First-principles data

Crystal, Symmetry, Case, Functional, Remark, Result
substitutional N on the O site near the interface of Al2O3 on GaN(0001), -, "interface 2 between GaN (N face, (000-1)) and amorphous Al2O3, 1.8 Å into the Al2O3, 3 Al nearest neighbours", HSE06, one site in one model; the defect moves or rebonds away from this site, "total spin magnetic moment (q = -1) 0.00 μ_B; distance from the N atom to its nearest bonded neighbor, H, in the -1 charge state 1.026 Å; atomic charge of N in the intrinsic atomic orbital basis, charge state -1 -1.00 e"
gaseous GaCl2(hfac)⁻, -, "doublet, anion of: dichloro(hexafluoroacetylacetonato)gallium", ωB97X-D3(BJ), -, E_ZPE 1.862 eV
I/InP(110) with 10.9 I atoms nm⁻² adsorbed on the originally clean surface, -, "reaction HI(g) → I(surface) + 1/2 H2(g), surface unit cell of 1.47 nm²", rev-vdW-DF2//r2SCAN+rVV10, "r2SCAN+rVV10 missed its lab check on metals; a rebuilt layer, which a real surface needn't reach", "coverage-averaged reaction energy, 0 → this coverage -0.95 eV"
amorphous In-Ga oxide (In:Ga = 1:1), -, "O atom (bonded to 1 In and 2 Ga; 2.65 Å from the defect) at interstitial H (charge -1; as a hydroxyl; nearest metals Ga at 2.3 Å, Ga at 2.6 Å, In at 2.6 Å, In at 2.9 Å and Ga at 3.1 Å)", r2SCAN, "not checked against measurements; a learned potential made the glass; metals trap two of the electrons, and in HSE06 such forms are almost never as stable as charge +1; includes a lasting rearrangement of the glass; without the cell's charged background, about 0.2 eV higher per unit of positive charge; with the core hole its sign may differ", initial-state O 1s core-level binding energy shift relative to the O average in the defect-free film 0.26 eV; initial-state ΔBE(O 1s) vs. the same atom without the defect 0.18 eV
non-crystalline In-Ga oxide of metal composition In:Ga = 1:5, -, "Ga atom (bonded to 4 O; 2.91 Å from the defect) at interstitial H (charge -1; as H on metal; nearest metals In at 1.8 Å, Ga at 2.5 Å, Ga at 2.7 Å, Ga at 2.9 Å and Ga at 3.0 Å)", r2SCAN, "not checked against measurements; a learned potential made the glass; usually not the lowest form at this charge; without the cell's charged background, about 0.2 eV higher per unit of positive charge; with the core hole its sign may differ", initial-state Ga 1s core-level binding energy shift relative to the Ga average in the defect-free film 0.12 eV; initial-state ΔBE(Ga 1s) vs. the same atom without the defect -0.03 eV
post-reaction complex of the gas-phase ligand exchange ZrCl4 + Al(N(CH3)2)3 → Zr(N(CH3)2)Cl3 + Al(N(CH3)2)2Cl, -, spin singlet, r2SCAN-D4//ωB97X-D3(BJ), not checked against measurements, H − H(separated reactants) at 298 K -182.6 kJ mol⁻¹
the aqueous cleavage of the Si-O bond of Si(OH)2-O in the ring Si(OH)2O(SiH2O)4 (a cluster model of SiO2) by H2PO4⁻, -, "3 further explicit waters, etchant at 1 mol/L, an alternative to the lowest path found, associative path", LC-ωPBE-D3(BJ)/SMD//B3LYP-D4, this method missed its lab check, "overall free-energy barrier ΔG‡ (25 °C, largest climb from the reactants or any earlier minimum) 59.3 kJ mol⁻¹"
LaF3(0001) surface, -, "ligand transfer F* + B(NMe2)3 → NMe2* + BF(NMe2)2, which hands NMe2 to a top La atom (originally bonded to 9 F), surface unit cell of 1.33 nm²", RPBE//r2SCAN+rVV10, not checked against measurements; other bonds change too, "energy change of reaction, separated reactants to products after desorption 1.53 eV; energy of the adsorbed product state with respect to the separated reactants 2.40 eV; desorption energy (E_des) of the gas-phase product -0.87 eV"
TiAl, P4/mmm, "Cl_i center, in equilibrium with Cl2 at 1 bar, compound phases excluded", r2SCAN, "not checked against measurements; run without spin, though r2SCAN would give the crystal moments", log10 of the equilibrium concentration of dissolved Cl in atoms per host atom at 100 °C -33.5; log10 of the equilibrium concentration of dissolved Cl in atoms per host atom at 400 °C -20.8; log10 of the equilibrium concentration of dissolved Cl in atoms per host atom at 800 °C -14.8
diamond (C), -, "Ga_C center, charge +1, spin 1, about C3v symmetry, nucleus: C with 3 C at 1.49 to 1.51 Å and 1 Ga at 1.82 Å, with the most spin, mean of 3 alike", r2SCAN on HSE06 geometries, probably depends on the cell's size; in a test radical the isotropic part was over 25% off the all-electron value, ¹³C Fermi contact term a 15.4 MHz; ¹³C anisotropic hyperfine parameter b (A∥ = a + 2b) 12.1 MHz
reaction Ni(dmap)2* → Ni(CH3N(CH3)CHCH(CH3)O)(dmap)* + H* on Ni/Si-terminated NiSi(111), -, dmap: 1-dimethylamino-2-propoxide, rev-vdW-DF2, "the barrier may be far too high, as the path may not begin at the reactant's lowest pose", "TS imaginary mode frequency with a frozen slab (absolute value) 1191 cm⁻¹; net atomic Bader charges summed over the adsorbate in the transition state -2.04 e; ZPE correction to Ea,fwd -0.17 eV"
a-SiO2 (1.4 free OH nm⁻²), -, "etch step (*O)3Si(OH) + HF(g) + HF(g) → (*O)3SiF + HF(g) + H2O(g) (HF replacing OH, with a second HF as the proton's relay), reacting Si initially has O nearest neighbors at 1.62, 1.64, 1.64 and 1.66 Å and loses its bond to the one at 1.62 Å, 1.45 nm² cell", r2SCAN+rVV10, "one patch of a glass that a learned potential made; one site of one small amorphous model; other bonds change too; the surface is metastable, as it has a lower form", barrier ZPE correction (referenced to the adsorbed initial state) -0.06 eV
Si, -, "Ga_Si-Ga_Si, μ_tot(q = 0) = 0 μB, μ_tot(q = -1) = 1 μB", DD-r2SCAN, -, (0/-) acceptor level above the valence band 0.45 eV; (0/-) acceptor level below the conduction band 0.70 eV
unsupported (-111) nanosheet comprising 6 cationic layers of m-ZrO2 (P21/c), -, "without passivation, 1 Y at Zr sites and 1 H interstitials per 44 Å² cell, dopants in the outermost cation layer", r2SCAN+rVV10, not checked against measurements, mean effective co-ordination number of yttrium 5.8; average bond length d_avg at the Y site 2.277 Å; average Bader charge of Y 2.24 e; distance between the closest pair of Y and H atoms 3.43 Å; average change in bond vectors far from the dopants 0.00 Å
clean Ru(0001) surface, -, "C atom (bonded to 3 C and Ru; one of 3 alike) of intact adsorbed (2,4-dimethylpentadienyl)(ethylcyclopentadienyl)ruthenium, coverage 0.99 × 10¹⁴ cm⁻²", RPBE ΔSCF on r2SCAN+rVV10 geometries, "not checked against measurements; partly dissociated, with a bond stretched by over 18%", "core-level C 1s binding-energy shift (relative to C bonded to 3 C and Ru in gaseous Ru(EtCp)(dmpd), a mean over 3 such atoms, after adding the adsorbate-free surface's work function) -0.44 eV"
interstitial H near the a-La2O3/a-SiO2 interface, -, "charge-dependent bonding (+2: 1 La + 1 O, -1: 4 La), 5.5 Å within a-La2O3 from interface 1", HSE06, one site in one model, "total spin magnetic moment (q = +2) 1 μ_B; distance from the H atom to its nearest bonded neighbor, O, in the +2 charge state 0.996 Å; atomic charge of H in the intrinsic atomic orbital basis, charge state +2 0.34 e; Hirshfeld spin moment of the O atom carrying the most spin, charge state +2 0.48 μ_B"
bare Ir(111), -, "band of the Ir-C stretch of CH2 bonded to C and Ir (one mode per cell) at the reacting site before the step Et* + H* → C2H6 (earlier: C2H6 dissociates at a bond to H), 1.0 nm² cell", PBEsol, such values missed their lab check in r2SCAN+rVV10, harmonic vibrational wavenumber ν̃ 478 cm⁻¹
additional Cl atom in a-Ti42C17N41, -, "ensemble average over cells, no zero-point contribution", RPBE on rescaled r2SCAN geometries, "not checked against measurements; the glass itself settled at a saddle, which makes this unsure; a site's energy may be too low, if the glass itself settled; a most stable site has a host atom moved to another place, and a lower one may have been missed; an unconverged hop may be higher; leaves out a cell with no converged saddle; for H in metallic glasses such barriers are mostly above the measured ones; a learned potential made the glass", diffusion barrier 3.99 eV
aqueous-phase scission of the indium–antimony bond in In(OH)2(H2O)-SbH2 (a molecular model for InSb) by HBr, -, "3 additional explicit water molecules, 1 M preassociated etchant, incoming ligand binds to the metal first", ωB97M-V/SMD//B3LYP-D4, this method missed its lab check; includes the metal's uptake of water; the metal may hold too few waters, "electronic energy of the entrance-channel complex relative to the separated-reactant asymptote -131.2 kJ mol⁻¹; electronic energy change from the separated reactants to the first intermediate (metal bearing a new group other than water, bond still intact) -138.7 kJ mol⁻¹; electronic energy of TS2 (H transfer) relative to the separated reactants 0.0 kJ mol⁻¹; relative electronic energy of intermediate 2 with the bond uncleaved and a new ligand other than water at the metal center (separated reactants = 0) -58.1 kJ mol⁻¹; electronic energy of the third transition state (In–Sb bond breaking) with respect to the separated reactants -39.8 kJ mol⁻¹; electronic energy of the post-reactive complex measured from the reactants at infinite separation -68.0 kJ mol⁻¹"
non-crystalline Ga2O3, -, "Ga atom (bonded to 4 O; 3.68 Å from the defect) at an O vacancy (charge +2; the missing O was bonded to 3 Ga; nearest metals Ga at 2.3 Å, Ga at 2.3 Å, Ga at 2.5 Å, Ga at 3.1 Å and Ga at 3.1 Å)", r2SCAN, such values missed their lab check; a learned potential made the glass, ⁷¹Ga quadrupolar coupling constant C_Q -17.4 MHz; ηQ 0.65
non-crystalline In-Ga oxide of metal composition In:Ga = 2:1, -, "O atom (bonded to 2 In and 1 Ga; to 3 In and 1 Ga without the defect; 2.75 Å from the defect) at an O vacancy (charge +2; the missing O was bonded to 2 In and 1 Ga; nearest metals Ga at 2.0 Å, In at 2.0 Å, In at 2.5 Å, In at 3.4 Å and In at 3.4 Å)", LAK on r2SCAN geometries, such values missed their lab check; a learned potential made the glass, ¹⁷O quadrupole coupling constant (C_Q) 5.18 MHz
β-Si3N4(0001) functionalized with NH2 at 6.0/nm² and NH at 6.0/nm², -, "band of the C-C stretch of CH bonded to two C and Ru (mixed with the bend of CH bonded to two C and Ru; the higher in wavenumber of 2 such; one mode per cell) at the reacting site after the step Ru(chd)(CO)3 → Ru(chd)(CO)2* + CO (chd = 1,3-cyclohexadiene), 1.5 nm² supercell", PBEsol, the product may have lower forms, ⟨d⟩ of the stretching bonds 1.428 Å
amorphous In-Ga-Zn oxide (In:Ga:Zn = 2:1:1), -, "O atom (bonded to 4 In; 2.70 Å from the defect) at an O vacancy holding two H (charge +2; as one H on metal and a hydroxyl; the missing O was bonded to 1 In, 2 Ga and 1 Zn; nearest metals Ga at 1.7 Å, Zn at 2.0 Å, In at 2.2 Å, Ga at 2.9 Å and In at 3.8 Å)", r2SCAN, such values missed their lab check; a learned potential made the glass, ¹⁷O quadrupole coupling constant (C_Q) -1.44 MHz; ηQ 0.64
Co(acac)3 adsorbed on Si-terminated CoSi2(111) precovered with 2.0 N(CH3)2 per nm², -, "1.49 nm² cell, acac: acetylacetonate", r2SCAN+rVV10//rev-vdW-DF2, the same calculation in rev-vdW-DF2 missed its lab check on clean surfaces, energy of adsorption (negative = exothermic) -1.05 eV
bare TiN(100), -, "Cl atom (in Cl3Si; bonded to Si, and to Ti of the surface; one of 2 alike) of the adsorbed product of the step SiCl3* → SiCl2* + Cl* (earlier: Si2Cl6 dissociates at its bond to SiCl3; SiCl3 = trichlorosilyl), coverage 0.86 per nm²", PBEsol ΔSCF on r2SCAN+rVV10 geometries, "its lab check passed, but had no case like this; the program warned about the relaxation's electronic state; the product may have lower forms", "Cl 2p3/2 binding energy (referenced to the Fermi level, calibrated to one measured line) 199.68 eV"
InAlP2, P-4m2, Mn_In center, HSE06, this method missed its lab check on levels, emission FWHM at 300 K for electron capture in charge state 0 0.27 eV
Ti5Si3, P6_3/mcm, Ir_i diffusion, r2SCAN, a structure wasn't relaxed in its final electronic state, magnetic moment of the iridium atom in the minimum-energy configuration 0 μ_B; ground-state relaxation volume 17.7 Å^3; shortest Ir–Ti interatomic distance in the most stable configuration 2.27 Å; shortest Ir–Si interatomic distance in the most stable configuration 2.90 Å
"RuCl4/RuAl(100) (Al termination, C2H5 precoverage 4.7 nm⁻²)", -, 1.07 nm² surface supercell, optB88-vdW//rev-vdW-DF2, "the same calculation in rev-vdW-DF2 missed its lab check on clean surfaces; the layer rearranges into a higher form than its reference, and a lower one may exist", "energy of adsorption (negative = exothermic) -4.36 eV; E_ads − E_ads(clean surface), positive if weaker 2.58 eV"
t-phase (P42/nmc) HfO2 with Al and Sc dopants on 3.12% and 3.12% of the cation sites and compensating vacancies on 1.56% of the O sublattice, -, "zero external stress, random alloy modelled by one Hf30AlScO63 SQS", HSE06, "not checked against measurements; the tetragonal cell is distorted, and is tetragonal only on average", average ion-clamped dielectric constant ε∞ 4.34
amorphous 2:3:1 indium-gallium-zinc oxide, -, "O atom (bonded to 2 Ga and 1 Zn; 2.65 Å from the defect) at an O vacancy (charge +2; the missing O was bonded to 1 In, 2 Ga and 1 Zn; nearest metals Zn at 2.2 Å, Ga at 2.3 Å, Ga at 2.3 Å, In at 2.5 Å and Ga at 3.3 Å)", r2SCAN, such values missed their lab check; a learned potential made the glass; includes a lasting rearrangement of the glass, ¹⁷O quadrupole coupling constant (C_Q) 5.17 MHz; ηQ 0.86
reaction TaI5(g) + NH3(g) → TaN(s) + 3/2 H2(g) + 5/2 I2(g), -, -, rev-vdW-DF2, "this method missed its lab check, putting depositions too far uphill", "electronic energy change of the reaction, ΔE 1.62 eV; reaction free energy at 200 °C with each gas at 1 bar 0.27 eV; reaction free energy at 300 °C with each gas at 1 bar 0.06 eV; reaction free energy at 400 °C with each gas at 1 bar -0.14 eV"
monoclinic ZrO2, P21/c, "Si on Zr's site next to a vacancy of O, charge -1, spin 1/2, on the O site with 3 Zr at a mean 2.09 Å, about C1 symmetry, nucleus: Si with 2 O at 1.69 to 1.72 Å and 1 Zr at 2.77 Å, part of the defect and with the most spin", HSE06, the isotropic part lacks core polarization, isotropic hyperfine constant a(²⁹Si) -699 MHz; anisotropic HF interaction constant b for ²⁹Si (defined by A∥ = a + 2b) -60.0 MHz